trigonal Nb3TiB2Sn2 in #156 was studied in r²SCAN, where its average DOS within approximately ±0.2 eV of the Fermi level equals 0.459 states/eV per atom, its isotropic shear modulus μ (Hill approximation) equals 86.37 GPa, its Young's modulus E in the Hill approximation equals 217.4 GPa, its elastic stiffness constant C11 equals 238.5 GPa, its elastic stiffness constant C12 equals 100.2 GPa and its elastic stiffness constant C13 equals 102.9 GPa.